Computed values

K3CrO8 in I-42m by GGA-PBEsol → formation energy per atom -1.25 eV atom⁻¹
WN in Pnma, orthorhombic by DFT-LDA (remark: doubtful: it includes the strain energy of another functional's geometry) → formation energy per atom -0.62 eV atom⁻¹ [expt.: WN (phase not stated): formation enthalpy = -24 kJ/mol]
HfAuCu4 in F-43m by r²SCAN → formation energy per atom -0.28 eV atom⁻¹
Cu3Ta in Fm-3m, cubic by PET-OMAD-S (machine-learned potential) → formation energy per atom 0.08 eV atom⁻¹
AlGaSe2 in P-6m2, hexagonal by DFT-LDA → formation energy per atom -0.62 eV atom⁻¹
Hf10Si6C in P-31m, trigonal by SG4 (remark: doubtful: it includes the strain energy of another functional's geometry) → formation energy per atom -0.93 eV atom⁻¹
Al6Sn4TiHf in I-42m, tetragonal by r²SCAN → formation energy per atom -0.13 eV atom⁻¹
Rb2K2Ag2AsP in P1, P1 order with 67% unlike pairs by AM05 (remark: doubtful: it includes the strain energy of another functional's geometry) → formation energy per atom -0.31 eV atom⁻¹
Ti2LaB2 in I4/mmm, tetragonal by r²SCAN → formation energy per atom -0.20 eV atom⁻¹
1T-NbTe2 in P-3m1, trigonal by r2SCAN+D3(BJ) → formation energy per atom -0.50 eV atom⁻¹
Sc3InGaN5 in Imm2 by GGA-PBEsol → formation energy per atom -1.20 eV atom⁻¹
Cr2CaSrO8 in I-4m2, tetragonal by LAK → formation energy per atom -2.50 eV atom⁻¹
SnHgAg2Se3Te in Cm, monoclinic by DFT-LDA → formation energy per atom -0.12 eV atom⁻¹
Al2PtHf6 in P-62m, hexagonal by MACE-MPA-0 (machine-learned potential) → formation energy per atom -0.46 eV atom⁻¹
AuPdYb2Sb2 in P-4m2, tetragonal by AM05 (remark: doubtful: it includes the strain energy of another functional's geometry) → formation energy per atom -0.93 eV atom⁻¹
AlPdSr2 in R3m, rhombohedral by PET-OMat-S (machine-learned potential) → formation energy per atom -0.49 eV atom⁻¹
Ru2RhAl4 in R-3m by GGA-PBEsol → formation energy per atom -0.60 eV atom⁻¹
MoWZn2N4 in P-6m2, hexagonal by SevenNet-0 (machine-learned potential) → formation energy per atom -0.20 eV atom⁻¹
Co6BSnPb in P4/nmm by GGA-PBEsol → formation energy per atom 0.03 eV atom⁻¹
V2CrCN2 in I4/mmm, tetragonal by GGA-PBEsol (remark: not the ground state) → formation energy per atom -0.74 eV atom⁻¹
MoTa4Nb in C2/m, monoclinic by HSE → formation energy per atom -0.08 eV atom⁻¹
CoAg4Cu3 in Pm by r²SCAN (remark: doubtful: it includes the strain energy of another functional's geometry) → formation energy per atom 0.20 eV atom⁻¹
NbLaBa2O6 in C2/m, monoclinic by r²SCAN → formation energy per atom -3.36 eV atom⁻¹
CoFeVGe in P4mm, tetragonal by DFT-LDA → formation energy per atom -0.24 eV atom⁻¹
InBiF6 in R-3, rhombohedral by DFT-LDA (remark: doubtful: it includes the strain energy of another functional's geometry) → formation energy per atom -2.62 eV atom⁻¹
FeCr2SnO6 in R3 by r²SCAN → formation energy per atom -1.98 eV atom⁻¹
MoCr2Se4Te2 in P3m1, trigonal by BEEF-vdW (remark: not the ground state; doubtful) → formation energy per atom -0.30 eV atom⁻¹
gamma-H4NI by rev-vdW-DF2 → formation energy per atom -0.51 eV atom⁻¹ [expt.: H4NI (Fm-3m): formation enthalpy = -201.4 kJ/mol (298 K)]
LaPb3Se4 in Cmmm, orthorhombic by GGA-PBEsol → formation energy per atom -0.87 eV atom⁻¹
Hf5Ta in P-62m by GGA-PBEsol → formation energy per atom 0.09 eV atom⁻¹
SnCdF6 in R-3, rhombohedral by MS-B86bl → formation energy per atom -2.24 eV atom⁻¹
AlB3Sb4 in R3m, rhombohedral by OFR2 (remark: doubtful: it includes the strain energy of another functional's geometry) → formation energy per atom 0.30 eV atom⁻¹